Task: estimate the r²SCAN+rVV10 result for a free-standing (001) film of 6 cation layers cut from tetragonal (P42/nmc) ZrO2 (indexed on a 3.6 × 3.6 × 5.2 Å cell, 1×2 cell, bare) (remark: not checked against measurements).
Answer: out-of-plane distance between metal-ion layers 1 and 2, numbered from each free surface and averaged over the two 2.647 Å, out-of-plane distance between metal-ion layers 2 and 3, numbered from each free surface and averaged over the two 2.628 Å and out-of-plane distance between metal-ion layers 3 and 4, numbered from each free surface and averaged over the two 2.619 Å

Task: estimate the DFT (r2SCAN) result for a hydrogen interstitial adjacent to calcium at the hafnium position in monoclinic HfO<sub>2</sub> (charge -1, C1 symmetry, local vibrational mode: the highest of 3, mainly a stretch of O-H) (remark: rough, as the stretch pulls hard on its neighbours).
Answer: harmonic vibrational frequency 3169 cm-1, harmonic LVM frequency ω after D-for-H substitution at the defect 2312 cm-1 and harmonic LVM frequency with one ¹⁶O located 0.99 Å from the defect H replaced by ¹⁸O 3158 cm-1

Task: estimate the DFT (r2SCAN) result for an O atom (bonded to 2 In and 2 Ga; to 2 In, 1 Ga and 1 Zn without the defect; 3.94 Å from the defect) at an O vacancy holding one H (charge -1; as H on metal; the missing O was bonded to 1 In, 1 Ga and 1 Zn; nearest metals Zn at 1.6 Å, In at 2.0 Å, Ga at 2.5 Å, Zn at 3.1 Å and Zn at 3.5 Å) in amorphous InGaZnO4 (cooled at 270 K/ps) (remark: such values missed their lab check; a learned potential made the glass; it may ionize in a larger cell; metals trap two of the electrons, and in HSE06 such forms are almost never as stable as charge +1; includes a lasting rearrangement of the glass).
Answer: ¹⁷O quadrupole coupling C_Q (eQV_zz/h) 1.30 MHz and EFG tensor asymmetry 0.88

Task: estimate the ωB97X-D3(BJ) result for the gas-phase abstraction Ru(cymene)(tmm) + H → Ru(cyclo[C(C(CH3)2)CHCHC(CH3)CHCH])(tmm) + H2 (cymene: p-cymene, tmm: trimethylenemethane).
Answer: d(C-H) for the reacting bond of reactant 1 1.10 Å, C-H Mayer BO (reacting bond, reactant 1) 0.92, net charge on the Ru atom in reactant 1 by Hirshfeld partitioning 0.34 e and Hirshfeld charge of the reaction-site C atom in the first reactant -0.03 e

Q: What does LC-ωPBE-D3(BJ)/SMD//B3LYP-D4 give for the aqueous cleavage of the Si-O bond of SiF3-OSi(CH3)3 (a cluster model of a silylated oxide or low-k film) by acid hydrolysis with H3O⁺ (3 further explicit waters, etchant at 1 mol/L, associative path) (remark: this method missed its lab check; the vibrations don't confirm a saddle)?
A: The fourth transition-state free energy with respect to infinitely separated reactants (silicon–oxygen bond cleavage, 25 °C) is 77.1 kJ mol⁻¹.

Q: What does harmonic transition-state theory on RPBE//rev-vdW-DF2 give for the reaction CuI* + B* → Cu* + BI* on Cu(111) (remark: the saddle is only one stage's, and another may be higher; a lower minimum lies just before the saddle; DFT didn't follow the whole path)?
A: The base-10 logarithm of the per-site forward rate constant in s⁻¹ at 200 °C and unit coverages is 13.0, the base-10 logarithm of the per-site forward rate constant in s⁻¹ at 300 °C and unit coverages is 13.1 and the base-10 logarithm of the per-site forward rate constant in s⁻¹ at 400 °C and unit coverages is 13.1.

Task: estimate the HSE06 (relaxed in HSE06) result for N on O's site in amorphous Ga-Zn oxide (Ga:Zn = 1:1) (at an O site originally bonded to Ga at 1.80 Å, Ga at 1.83 Å, Zn at 1.95 Å) (remark: a learned potential made the glass; not checked against measurements, and a related check on crystals missed; the RPA puts such levels lower in energy; one site in one model).
Answer: E<sub>CBM</sub> - E(+/−) 1.10 eV

Q: What does r²SCAN molecular dynamics give for the recoil ejection of Mo from the surface of clean (211)-oriented molybdenum surface (kick along the outward normal to the Mo atom, which has 8 Mo-Mo bonds to the surface and is outermost, 0.97 nm² cell at 0 K, one trajectory after a recoil of 7.444 eV)?
A: The magnetization integrated over the atomic spheres of the Mo at 14.89 fs is 0.00 μB, the magnetization integrated over the atomic spheres of the Mo at 28.43 fs is 2.66 μB, the magnetization integrated over the atomic spheres of the Mo at 47.36 fs is 3.71 μB, the magnetization integrated over the atomic spheres of the Mo at 69.83 fs is 4.14 μB, the magnetization integrated over the atomic spheres of the Mo at 92.15 fs is 4.32 μB and the magnetization integrated over the atomic spheres of the Mo at 124.73 fs is 4.45 μB.

Q: What does r²SCAN molecular dynamics give for one impact of a neutral 50 eV Ar atom on a-SiO<sub>2</sub> (free OH areal density 1.4 nm⁻²) (incident at 30° from the normal, on a line that passes 1.84 Å from O 1.0 Å below the top and 1.53 Å from O 2.8 Å below the top, slab at 0 K, depths below the host's highest atom, negative above it) (remark: one trajectory, not a mean; a learned potential made the glass)?
A: The projectile kinetic energy E<sub>k</sub> at time 0.8 fs is 50.01 eV, the projectile kinetic energy E<sub>k</sub> at time 5 fs is 49.91 eV, the projectile kinetic energy E<sub>k</sub> at time 9.2 fs is 49.35 eV, the projectile kinetic energy E<sub>k</sub> at time 13.4 fs is 47.87 eV, the projectile kinetic energy E<sub>k</sub> at time 17.7 fs is 46.66 eV and the projectile kinetic energy E<sub>k</sub> at time 22.1 fs is 46.81 eV.

Q: What does HSE06 ΔSCF on r²SCAN+rVV10 geometries give for a C atom (in C6H10; bonded to 3 H and C; one of 2 alike) of reacted 3-hexyne (inserted into a surface Si-Si bond) on (OH + H)/Si(100)-(2×1) (one pair per dimer, all OH on one side of the row) (coverage 0.85 per nm²) (remark: other products may be lower)?
A: The C 1s core-level binding energy (CLBE, from the surface's pre-adsorption vacuum level, aligned to one measured peak) is 289.43 eV.

Task: estimate the LC-ωPBE-D3(BJ)/SMD//B3LYP-D4 result for the wet-chemical step in which aqueous OH⁻ breaks the Si-F bond on post-halogen-etch silicon (modeled as the cluster Si(SiH<sub>3</sub>)<sub>3</sub>-F) (no further explicit waters, etchant at 1 mol/L, associative path) (remark: this method missed its lab check; with so few waters the separated reactants lie too high, so the etchant seems too reactive).
Answer: activation free energy at 25 °C (largest rise from the reactants or any earlier minimum) 25.1 kJ mol⁻¹ and decadic logarithm of the Eyring–Polanyi rate per bond in s⁻¹ at 25 °C with etchant at 1 mol dm⁻³ 8.4

Task: estimate the LAK on r²SCAN geometries result for an O atom (bonded to 4 In; 3.55 Å from the defect) at interstitial H (charge -1; as a hydroxyl; nearest metals In at 2.5 Å, In at 2.8 Å, In at 2.8 Å, In at 3.1 Å and In at 3.4 Å) in amorphous InZnO_x (In/Zn = 2/1) (remark: such values missed their lab check; a learned potential made the glass; metals trap two of the electrons, and in HSE06 such forms are almost never as stable as charge +1; includes a lasting rearrangement of the glass).
Answer: ¹⁷O quadrupole coupling C_Q (eQV_zz/h) -1.78 MHz

Task: estimate the r²SCAN+rVV10 result for the reaction O-H* + SiMe2(NMe2)2 → O-SiMe2(NMe2)* + HNMe2 (SiMe2(NMe2)2 = bis(dimethylamino)dimethylsilane) on amorphous Al<sub>2</sub>O<sub>3</sub> with 7.2 OH per 100 Å² of surface (1.11 nm² cell) (remark: one patch of a glass that a learned potential made; the slab has a lower form).
Answer: Bader partial charge on the reacting Si atom in the transition-state structure 3.02 e and Bader partial charge on the reacting N atom in the transition-state structure -1.41 e

Q: What does scalar-relativistic MP2 give for a neutral Xe atom interacting with a neutral Cs atom in vacuum (lowest electronic state found, head-on collision, by centre-of-mass energy) (remark: not checked against measurements)?
A: The minimum internuclear distance at a collision energy of 1 eV is 2.974 Å, the minimum internuclear distance at a collision energy of 3 eV is 2.613 Å, the minimum internuclear distance at a collision energy of 10 eV is 2.198 Å, the minimum internuclear distance at a collision energy of 30 eV is 1.813 Å, the minimum internuclear distance at a collision energy of 100 eV is 1.393 Å and the minimum internuclear distance at a collision energy of 300 eV is 1.055 Å.

Q: What does HSE06 (partly with r²SCAN force constants) + T-matrix and Boltzmann transport give for platinum at the gallium position in β-Ga<sub>2</sub>O<sub>3</sub> in #12 (octahedral Ga site, charge +1, no free-carrier scattering, 1e20 defects/cm³, averaged over directions) (remark: the same calculation in r2SCAN missed its lab check on dopants that give free carriers; the defect's scattering is probably a little low; probably a little high, from the phonon mesh)?
A: The reduction in lattice thermal conductivity at 300 K is 9.4 % and the 300 K thermal resistivity rise due to defects is 6.4 m K/kW.

Q: What does detailed balance with unit sticking on optB88-vdW//rev-vdW-DF2 give for C2H6 adsorbed on Si-terminated CoSi2(111) (remark: the same calculation in rev-vdW-DF2 missed its lab check on binding energies)?
A: The base-10 logarithm of the desorption rate constant in s⁻¹ at 200 °C is 11.5, the base-10 logarithm of the desorption rate constant in s⁻¹ at 300 °C is 11.7 and the base-10 logarithm of the desorption rate constant in s⁻¹ at 400 °C is 11.9.